4H-silicon carbide, Co interstitial defect, 4H polytype, charge state +1, spin S = 2/2, scattering by free carriers excluded, 1·10²⁰ defects per cm³, orientationally averaged by PBEsol (partly with r2SCAN force constants) + T-matrix and Boltzmann transport (remark: the same calculation in r2SCAN missed its lab check on dopants that give free carriers; the defect's scattering is probably a little low; leaves out scattering by the defect's spin or reorientation) → κ_L (300 K, boundary MFP 20 nm) 24.2 W/(m·K), κ_L (300 K, boundary MFP 100 nm) 50.9 W/(m·K), κ_L (300 K, boundary MFP 1000 nm) 89.0 W/(m·K)
α-Ga2O3 [R-3c], Cu on Ga's site, neutral, 2 unpaired electrons, 1e20 defects/cm³, averaged over directions by HSE06 (partly with r2SCAN force constants) + T-matrix and Boltzmann transport (remark: the same calculation in r2SCAN missed its lab check; leaves out scattering by the defect's spin or reorientation) → lattice thermal conductivity at 300 K with defect scattering from the mass difference only 14.7 W/(m·K), LTC at 300 K with the defect modelled solely by changes in interatomic force constants 14.5 W/(m·K)
rhombohedral indium gallium zinc oxide [R3m, no. 160], Al interstitial defect, ordered structure, charge state +3, phonon-carrier scattering neglected, defect concentration 1×10²⁰ cm⁻³, directionally averaged by r2SCAN + T-matrix and Boltzmann transport (remark: this method missed its lab check on dopants that give free carriers; the defect's scattering is probably a little low; the real, disordered material conducts heat much less well) → lattice thermal conductivity κ_L at 300 K with the defect modeled as a massless force-constant perturbation 14.8 W/(m·K)